Computed values

[r2SCAN] Sc3Mg3Rh2 [P-62m]: plasma frequency ω_p = 3.39 eV, rms band velocity at the Fermi level = 3.47 ×10⁵ m/s, ρ·λ = 16.9 ×10⁻¹⁶ Ω m², minimum plasma frequency = 3.15 eV, highest plasma frequency ω_p in any direction = 3.50 eV, resistivity–mean free path product along the best axis = 14.7 ×10⁻¹⁶ Ω m²
[r2SCAN] CaNiRuGe2 [I-4m2]: plasma frequency ω_p = 4.07 eV, rms band velocity at the Fermi level = 5.89 ×10⁵ m/s, ρ·λ = 17.8 ×10⁻¹⁶ Ω m², minimum plasma frequency = 3.75 eV, highest plasma frequency ω_p in any direction = 4.64 eV, resistivity–mean free path product along the best axis = 14.8 ×10⁻¹⁶ Ω m²
[r2SCAN] Zr12Al3Sb [Pmmm]: plasma frequency ω_p = 3.07 eV, rms band velocity at the Fermi level = 2.91 ×10⁵ m/s, ρ·λ = 16.2 ×10⁻¹⁶ Ω m², minimum plasma frequency = 2.76 eV, highest plasma frequency ω_p in any direction = 3.26 eV, resistivity–mean free path product along the best axis = 14.7 ×10⁻¹⁶ Ω m²
[r2SCAN+rVV10] PdPt2Bi4 [C2/m]: plasma frequency ω_p = 5.18 eV, rms band velocity at the Fermi level = 7.28 ×10⁵ m/s, ρ·λ = 14.1 ×10⁻¹⁶ Ω m², minimum plasma frequency = 4.15 eV, highest plasma frequency ω_p in any direction = 5.88 eV, resistivity–mean free path product along the best axis = 11.1 ×10⁻¹⁶ Ω m²
[r2SCAN] LaSc2MgCu4 [R-3m]: plasma frequency ω_p = 3.27 eV, rms band velocity at the Fermi level = 3.52 ×10⁵ m/s, ρ·λ = 16.9 ×10⁻¹⁶ Ω m², minimum plasma frequency = 3.18 eV, highest plasma frequency ω_p in any direction = 3.43 eV, resistivity–mean free path product along the best axis = 15.8 ×10⁻¹⁶ Ω m²
[r2SCAN] Sr5Cu2Ga [I4/mcm]: plasma frequency ω_p = 2.00 eV, rms band velocity at the Fermi level = 2.82 ×10⁵ m/s, ρ·λ = 37.5 ×10⁻¹⁶ Ω m², minimum plasma frequency = 1.97 eV, highest plasma frequency ω_p in any direction = 2.06 eV, resistivity–mean free path product along the best axis = 36.3 ×10⁻¹⁶ Ω m²
[r2SCAN] CaNi2Si3 [C2/m]: plasma frequency ω_p = 3.85 eV, rms band velocity at the Fermi level = 5.88 ×10⁵ m/s, ρ·λ = 20.3 ×10⁻¹⁶ Ω m², minimum plasma frequency = 2.00 eV, highest plasma frequency ω_p in any direction = 5.64 eV, resistivity–mean free path product along the best axis = 9.86 ×10⁻¹⁶ Ω m²
[r2SCAN] Y3Mg4 [P63/m]: plasma frequency ω_p = 1.97 eV, rms band velocity at the Fermi level = 2.24 ×10⁵ m/s, ρ·λ = 31.7 ×10⁻¹⁶ Ω m², minimum plasma frequency = 1.94 eV, highest plasma frequency ω_p in any direction = 2.03 eV, resistivity–mean free path product along the best axis = 28.7 ×10⁻¹⁶ Ω m²